When orthorhombic Cs2Fe2O3Se in #30 is calculated with r2SCAN meta-GGA, the net magnetic moment μ is 0.00 μ_B/atom.

When orthorhombic NaLa2AuO4 (sodium lanthanum gold oxide) in #21 is calculated with r2SCAN meta-GGA, the ΔE_f is -2.55 eV/atom.

We ran r2SCAN+rVV10 on monoclinic LuSCl in #14 and found that its ΔE_f is -2.44 eV/atom.

When trigonal Th2N2Te in #164 is calculated with GGA-PBE, the net magnetic moment μ is 0.00 μ_B/atom.

When orthorhombic U3Pt4Ge4 (uranium platinum germanide) in #71 is calculated with r2SCAN meta-GGA, the ΔE_f is -0.75 eV/atom.

We ran HSE06 hybrid DFT on rhombohedral LiBiTe2 (lithium bismuth telluride) in #166 and found that its calculated electronic band gap is 1.51 eV.

When hexagonal CsRbTe (cesium rubidium telluride) in #189 is calculated with r2SCAN+rVV10, the V/N is 47.8 A^3/atom.

We ran r2SCAN meta-GGA on LaPtAl in Pbcm and found that its ΔE_f is -1.07 eV/atom.